Computed values

[transition-state theory on rev-vdW-DF2//r2SCAN+rVV10] clean W(110), reaction [C3H7O]* + Mo(CO)6 → [C3H7O]Mo(CO)5* + CO at a full inhibitor layer of isopropanol (bound by iPrOH → C3H7O* + ½ H2; 4.0 per nm²), less one molecule per cell,, at a gas pressure of 10 Pa, in a 1.48 nm² simulation cell (remark: not checked against measurements; from a constrained structure, not a true saddle; other bonds change too; the top may be a constrained point on the way into the layer; with estimated vibrations): log10 of net reaction events per site per second at 150 °C, disregarding competing reactions = -8.4, log10 of net reaction events per site per second at 250 °C, disregarding competing reactions = -7.2, log10 of net reaction events per site per second at 350 °C, disregarding competing reactions = -6.4
[transition-state theory on rev-vdW-DF2//r2SCAN+rVV10] methylated a-SiO2 (SiOCH model) with 2.8 Si-CH3 and 1.4 OH per nm², reaction O-H* + SiH2(NEt2)2 → O-SiH2(NEt2)* + HNEt2 (SiH2(NEt2)2 = bis(diethylamino)silane) at a full inhibitor layer of (dimethylamino)trimethylsilane (bound by SiMe3(NMe2) + H* → SiC3H9* + C2H7N; 0.7 per nm²), at a gas pressure of 10 Pa, in a 1.45 nm² simulation cell (remark: not checked against measurements; a higher saddle may lie on the way; an unconfirmed saddle; one patch of a glass that a learned potential made; the by-product is still bonded; the slab may have a lower form; with estimated vibrations): log10 of net reaction events per site per second at 150 °C, disregarding competing reactions = -8.7, log10 of net reaction events per site per second at 250 °C, disregarding competing reactions = -7.7, log10 of net reaction events per site per second at 350 °C, disregarding competing reactions = -7.0
[transition-state theory on HSE06-D3(BJ)//r2SCAN+rVV10] amorphous Si3N4, surface groups: 4.3 NH2/nm² + 4.3 NH/nm², reaction N-H* + HfCpCl3 → N-Hf(C5H5)Cl2* + HCl (HfCpCl3 = trichloro(cyclopentadienyl)hafnium) at a full inhibitor layer of acetylacetone (enol) (bound by Hacac + NH2* → C5H7O2* + NH3; 3.4 per nm²), at a gas pressure of 10 Pa, in a 1.16 nm² simulation cell (remark: not checked against measurements; from a constrained structure, not a true saddle; its edge-sharing tetrahedra may be unusually reactive; one patch of a glass that a learned potential made; the final products' energy is unknown; the slab has a lower form; with estimated vibrations): log10 of net reaction events per site per second at 150 °C, disregarding competing reactions = -64.1, log10 of net reaction events per site per second at 250 °C, disregarding competing reactions = -52.6, log10 of net reaction events per site per second at 350 °C, disregarding competing reactions = -44.7
[transition-state theory on rev-vdW-DF2//r2SCAN+rVV10] amorphous Al2O3 with 7.2×10¹⁴ OH/cm², reaction Mo(CO)6 → Mo(CO)5* + CO at a full inhibitor layer of butylamine (bound by BuNH2 + OH* → C4H10N* + H2O; 3.6 per nm²), at a gas pressure of 10 Pa, in a 1.11 nm² simulation cell (remark: not checked against measurements; an unconfirmed saddle; one patch of a glass that a learned potential made; the separated products may be too high; the slab has a lower form; with estimated vibrations): log10 of net reaction events per site per second at 150 °C, disregarding competing reactions = -14.2, log10 of net reaction events per site per second at 250 °C, disregarding competing reactions = -11.8, log10 of net reaction events per site per second at 350 °C, disregarding competing reactions = -10.1
[transition-state theory on r2SCAN+rVV10] bare Ru(0001), reaction [C2H3O2]* + RuCpEt(CO)2 → [C2H3O2]Ru(C5H5)Et(CO)* + CO (RuCpEt(CO)2 = dicarbonyl(cyclopentadienyl)(ethyl)ruthenium) at a full inhibitor layer of acetic acid (bound by AcOH → C2H3O2* + ½ H2; 7.6 per nm²), 1.57 nm² cell, gas at 10 Pa (remark: not checked against measurements; a higher saddle may lie on the way; an unconfirmed saddle; with estimated vibrations): log10 of net reaction events per site per second at 150 °C, disregarding competing reactions = -33.6, log10 of net reaction events per site per second at 250 °C, disregarding competing reactions = -27.8, log10 of net reaction events per site per second at 350 °C, disregarding competing reactions = -23.8